1. HgO2 (space group Pa-3), at 5 GPa: PBEsol lowest zone-center optical phonon frequency (negative if imaginary) 26.86 cm-1
2. Sn2AsTe (space group R-3m): MACE-MPA-0 (machine-learned potential) (remark: without LO-TO splitting) highest phonon wavenumber at q = 0 (without LO–TO splitting) 127 cm-1
3. ordered Mg0.5Zn0.5O (space group P4/mmm), +0.5% uniaxial strain along [110]: PET-OMAD-S (machine-learned potential) atomic volume 9.6 A^3/atom
4. NaAg4Br5 (space group I4/mmm), -1.6% biaxial strain in the (001) plane: PBEsol strain-induced change in total energy 2.905 meV/atom, average in-plane stress (σxx + σyy)/2 (tensile > 0) -1.304 GPa
5. HgZn3S2Se2 (space group Amm2): PET-OMAD-S (machine-learned potential) G_VRH 25.11 GPa, Hill-averaged Young's modulus 66.63 GPa, isotropic Poisson ratio (VRH) 0.327, isotropic aggregate VP 4.108 km s⁻¹, polycrystalline shear wave velocity 2.083 km s⁻¹, Debye temperature derived from elastic moduli 247.3 K
6. Rb2LaAgI6 (space group P-3m1): PBEsol (remark: without LO-TO splitting) highest phonon wavenumber at q = 0 (without LO–TO splitting) 152 cm-1
7. O3-type NaCoO2, +1% biaxial strain in the (0001) plane: PBEsol strain-induced change in total energy 2.023 meV/atom
8. Zr2CTe (space group P63/mmc): PET-MAD-S 1.6 (machine-learned potential) incompressibility 130 GPa
9. Zr3ZnPtNiAl3 (space group P-6): MACE-MPA-0 (machine-learned potential) lowest zone-center optical phonon frequency (negative if imaginary) 101.7 cm-1
10. KNaCu2TeSe (space group C2/m): PBEsol atomic volume 23.6 A^3/atom
11. MgAu2SiSe4 (space group Pmn21): r2SCAN atomic volume 25.1 A^3/atom
12. AgTi4 (space group I4/mmm): PET-OMat-S (machine-learned potential) atomic volume 17.3 A^3/atom
13. SrSn2S3 (space group I4/mmm): AM05 atomic volume 25.4 A^3/atom
14. Pd6In3HfGa2 (space group Cmmm): PBEsol E_form -0.62 eV/atom
15. Ga3AlSbAs3 (space group P3m1): PBEsol atomic volume 24.1 A^3/atom
16. Zr2NbC2N (space group P-3m1): vdW-DF-cx (remark: doubtful: it includes the strain energy of another functional's geometry) E_form -1.35 eV/atom
17. ZrCoZn (space group Cmcm): HISS lowest zone-center optical phonon frequency (negative if imaginary) 127.2 cm-1
18. MgHgSn2As2P2 (space group C2): HSE06 E_form -0.22 eV/atom
19. ScNbW4 (space group F-43m): LDA calculated Eg 0.00 eV
20. RbHgAuS2 (space group Cmme): HSE06 lowest zone-center optical phonon frequency (negative if imaginary) -25.36 cm-1
21. delafossite AgAlO2 (space group R-3m), -0.75% uniaxial strain along [1-100]: PBEsol strain-induced change in total energy 0.607 meV/atom, longitudinal stress in uniaxial tension (+) or compression (−) -2.075 GPa
22. HfNiCuIn (space group F-43m), -1% biaxial strain in the (001) plane: HISS+SOC mean density of states in a window of roughly ±0.2 eV centred on EF 0.271 states/eV per atom, mean magnitude of the group velocity on the Fermi surface 6.185 10⁵ m/s, strain-induced change in total energy 1.838 meV/atom, average in-plane stress (σxx + σyy)/2 (tensile > 0) -1.917 GPa
23. K2Li2HfSe4 (space group C2/m): PET-OMat-S (machine-learned potential) G_VRH 18.79 GPa, Hill-averaged Young's modulus 46.85 GPa, isotropic Poisson ratio (VRH) 0.247, isotropic aggregate VP 3.574 km s⁻¹, polycrystalline shear wave velocity 2.072 km s⁻¹, Debye temperature derived from elastic moduli 235.0 K
24. MgAlSiN3 (space group P21): PET-MAD-S 1.6 (machine-learned potential) G_VRH 116.0 GPa, Hill-averaged Young's modulus 285.6 GPa, isotropic Poisson ratio (VRH) 0.231, isotropic aggregate VP 10.21 km s⁻¹, polycrystalline shear wave velocity 6.036 km s⁻¹, Debye temperature derived from elastic moduli 907.6 K
25. Fr4SeS5 (space group Cm): PBEsol E_form -0.80 eV/atom
26. AgAu5In (space group Cm): PBEsol incompressibility 147 GPa
27. Cu3AsS4 (space group I-42m): HSE06 (remark: doubtful: it includes the strain energy of another functional's geometry) E_form -0.30 eV/atom; vs measured: Cu3AsS4 (phase not stated): formation enthalpy -172.2 kJ/mol (298 K, EMF)
28. EuB2 (space group I4/mmm), on the lattice of EuC2: PET-OMat-S (machine-learned potential) (remark: without LO-TO splitting) highest phonon wavenumber at q = 0 (without LO–TO splitting) 1093 cm-1
29. K3BrI2 (space group P-3m1): PBEsol calculated minimum direct band gap 3.771 eV
30. AgCoSe2 (space group I-42d): HSEsol mean density of states in a window of roughly ±0.2 eV centred on EF 0.368 states/eV per atom, spin polarization around the Fermi energy -34.77 %, maximum local spin moment 2.565 μ_B
31. YMnIr2Al (space group I-4m2): PBEsol (remark: not the ground state) E_form -0.54 eV/atom
32. SiGe4C (space group P3m1), at 3 GPa: PBEsol (remark: without LO-TO splitting) highest phonon wavenumber at q = 0 (without LO–TO splitting) 649 cm-1